DFT results

MACE-MPA-0 (machine-learned potential) gives ZrCu (#166) a ΔE relative to Cm of 282.3 meV per atom.